PtAl5 (I4/mcm), gold at the platinum position, substitution level 1/4 by SCAN (remark: doubtful) -> electronic density of states near the Fermi level (within about 0.4 eV) 0.216 states/eV per atom
Ca2Ni4ZnP3 (C222) by r2SCAN -> electronic density of states near the Fermi level (within about 0.4 eV) 0.513 states/eV per atom
BaGe3 (I4/mmm), neutral nitrogen interstitial defect, simulation box of 32 atoms by PBEsol (remark: doubtful) -> electronic density of states near the Fermi level (within about 0.4 eV) 0.364 states/eV per atom
Ca2Cu3Ga (P63/mmc), neutral missing calcium atom, simulation box of 36 atoms by HISS -> electronic density of states near the Fermi level (within about 0.4 eV) 0.335 states/eV per atom
TiWCr2N2 (P4mm), O substituting for N (next to 1 Cr, 1 Ti and 4 W), 1 in 8 by MS0 -> electronic density of states near the Fermi level (within about 0.4 eV) 0.390 states/eV per atom
FeGa (R-3m), zinc at the gallium position (site 3 of 3), substitution level 1/13 by r2SCAN -> electronic density of states near the Fermi level (within about 0.4 eV) 0.441 states/eV per atom, spin polarization ratio near the Fermi energy -55.87 %, net μ_spin per cell 31.55 μB, largest local spin magnetic moment μ_spin 2.779 μB
Ca2IrZn6 (P-3m1) by OFR2 -> electronic density of states near the Fermi level (within about 0.4 eV) 0.372 states/eV per atom
antiperovskite Sc3InN by vdW-DF3-opt2 -> electronic density of states near the Fermi level (within about 0.4 eV) 0.483 states/eV per atom
SrMg4AgZn2 (R-3m), gold at the silver position, substitution level 1/4 by r²SCAN+D3(BJ)-ATM -> electronic density of states near the Fermi level (within about 0.4 eV) 0.388 states/eV per atom
Mg3Y3RhCuZn (P3), neutral missing yttrium atom, simulation box of 27 atoms by optB88-vdW -> electronic density of states near the Fermi level (within about 0.4 eV) 0.747 states/eV per atom
normal spinel NiAl2O4, tin at the aluminum position, substitution level 1/16 by r²SCAN+rVV10 (remark: doubtful: the cells may be in different spin or electronic states, so their differences needn't come from the stated change) -> electronic density of states near the Fermi level (within about 0.4 eV) 0.217 states/eV per atom, largest local spin magnetic moment μ_spin 1.609 μB
Rh2Al5 (P63/mmc), molybdenum at the rhodium position (12-fold site), substitution level 1/8 by HSE06 -> electronic density of states near the Fermi level (within about 0.4 eV) 0.254 states/eV per atom